First-principles data

Compound	Theory	Remark	Electron Schottky barrier [eV]	Hole Schottky barrier [eV]
hexagonal Nb2AlC(0001)/cubic GeTe(111) interface	r2SCAN+rVV10 with HSE06 band edges	this method failed a lab check: a barrier's change between two metals on one substrate	-0.0525	0.334
cubic Nb3Sn(111)/trigonal Tm2O2S(0001) interface	r2SCAN+rVV10 with HSE06 band edges	this method failed a lab check: a barrier's change between two metals on one substrate; 4f levels left out	1.47	2.66
cubic SrHg(111)/monoclinic Nb2O5(100) interface	r2SCAN+rVV10 with HSE06 band edges	this method failed a lab check: a barrier's change between two metals on one substrate	0.211	3.90
cubic Rh(100)/triclinic HfZrO4(001) [baddeleyite (001)] interface	r2SCAN+rVV10 with HSE06 band edges	this method failed a lab check: a barrier's change between two metals on one substrate	1.81	3.56